[DFT (r2SCAN)] BiCaO3 [R3]: first-neighbor distance r(Bi–O) = 2.09 Å, first-neighbor distance r(Ca–O) = 2.32 Å